Task: estimate the PET-OMat-S (machine-learned potential) result for Li$_2$Pd$_7$Pt$_7$ [Cm] (+0.8% equibiaxial strain in (010)).
Answer: cell volume per atom 15.1 Å3/atom

Q: What does PET-OMat-S (machine-learned potential) give for rock-salt titanium mononitride (+1.5% equibiaxial strain in (001)) (remark: without LO-TO splitting)?
A: The maximum zone-center phonon frequency (no LO-TO splitting) is 505 cm^-1.

Task: estimate the PBE+U result for CsF$_9$NiZn$_3$ [P$\bar{6}$c2].
Answer: net magnetization 0.14 μB per atom

Q: What does PBEsol give for Sc$_2$SiZn [P4/mmm] (pressurized to 3 GPa)?
A: The volume strain ε$_V$ is -3.137 %.

Q: What does r²SCAN give for Cd3Se2Te [I4/mmm]?
A: The density of states within about 0.2 eV of the Fermi energy is 0.149 states/eV per atom.

Task: estimate the LDA result for GaAlSb2 [P3m1] (-1% biaxial strain in the (10-10) plane).
Answer: calculated energy gap 0.35 eV

Q: What does PET-OMat-S (machine-learned potential) give for CN$_2$Ta$_6$ [P$\bar{3}$1m] (P$\bar{3}$1m-ordered, unlike-pair fraction 67%)?
A: The energy relative to the P312 ordering is 30.52 meV/atom.

Task: estimate the r²SCAN result for Cr$_3$MnSe$_4$ [P2/m] (+3.6% uniaxial deformation along [100]).
Answer: density of states within about 0.2 eV of the Fermi energy 0.683 states/eV per atom, spin polarization P close to the Fermi level -20.08 % and highest spin moment of any atom 4.059 μ_B